First-principles data

PdAl<sub>2</sub>Si<sub>2</sub> (space group P-3m1, No. 164)
functional: PBEsol
calculated band gap: 0.00 eV